{"compound": "(0001)-oriented hexagonal La₂O₃ with a hydroxylated surface carrying 10.0 OH sites per nm²", "system": "surface O atom (bonded to O and 5 La; 3.4 Å below the adsorbate-free surface's top heavy atom) beside reacted Cl2 (split into 2 × Cl (on La)), 0.83 nm⁻² coverage", "method": "r2SCAN+rVV10", "remark": "one of several forms of this termination; the surface is metastable, as it has a lower form; other products may be lower", "bond length O-O [Å]": 1.47, "shortest bond length O-La [Å]": 2.57, "longest bond length O-La [Å]": 3.07}